Simulation summary

(0001) surface of β-Si3N4 terminated by NH2 (6.0 nm⁻²) and NH (6.0 nm⁻²), etch step (*N)2(*NH)Si(OCH3) + HF(g) → (*N)2SiF(OCH3)···*NH2 (HF adding across the Si-N back bond (to *NH)), 1.50 nm² cell by r2SCAN+rVV10 => Si-F distance at the transition state (a bond that the reaction forms) 2.24 Å, N-H distance at the transition state (a bond that the reaction forms) 1.03 Å, fluorine–hydrogen separation in the transition state for the bond that breaks 1.69 angstrom, lower bound for the imaginary wavenumber at the transition state 236 cm⁻¹
Si(100)-(2×1), with one H on each dimer atom, etch step (*O)2(*SiH)SiF + HF(g) + H2O(g) → (*O)2SiF2 + *SiH2 + H2O(g) (HF breaking the Si-Si dimer bond, with H2O as the proton's relay; O inserted in two of its back bonds), 1.18 nm² cell by r2SCAN+rVV10 => r(Si-F) at the TS, bond formed 1.68 angstrom, r(O-H) at the TS, bond formed 1.02 angstrom, r(Si-H) at the TS, bond formed 2.35 angstrom, interatomic F-H distance in the activated complex (bond cleaved by the reaction) 1.48 angstrom, interatomic O-H distance in the activated complex (bond cleaved by the reaction) 1.03 angstrom, Si···Si separation in the transition state, a bond that is broken 2.92 angstrom
a-SiO2 with 4.1 OH/nm², etch step (*O)2SiF2 + HF(g) + HF(g) → (*O)SiF3 + *OH + HF(g) (HF breaking the Si-O back bond, with a second HF as the proton's relay; once the site has reacted with 1 HF), at a site where one Si atom starts bonded to F at 1.57, F at 1.57, O at 1.61, O at 1.61 Å, 1.45 nm² cell by r2SCAN+rVV10 (remark: one patch of a glass that a learned potential made; one site of one small amorphous model; the surface is metastable, as it has a lower form) => r(Si-F) at the TS, bond formed 1.91 angstrom, r(F-H) at the TS, bond formed 1.14 angstrom, r(O-H) at the TS, bond formed 1.18 angstrom, F-H distance at the transition state, a bond that the reaction breaks, shorter of two 1.15 angstrom, F-H distance at the transition state, a bond that the reaction breaks, longer of two 1.18 angstrom, interatomic Si-O distance in the activated complex (bond cleaved by the reaction) 1.75 angstrom
Si0.5Ge0.5(100)-(2×1) surface, each dimer atom capped by one H, etch step (*Ge)(*Si)SiF2 + HF(g) → (*Si)SiF3 + *GeH (HF breaking the Si-Ge back bond; once the site has reacted with 1 HF), at a site where one Si atom starts bonded to F at 1.60, F at 1.60, Si at 2.35, Ge at 2.38 Å, 1.22 nm² cell by r2SCAN+rVV10 (remark: one random arrangement of the alloy) => r(Si-F) at the TS, bond formed 1.84 angstrom, r(Ge-H) at the TS, bond formed 1.82 angstrom, interatomic F-H distance in the activated complex (bond cleaved by the reaction) 1.14 angstrom, interatomic Si-Ge distance in the activated complex (bond cleaved by the reaction) 2.82 angstrom, lower bound on the imaginary-mode wavenumber of the transition state 741 cm⁻¹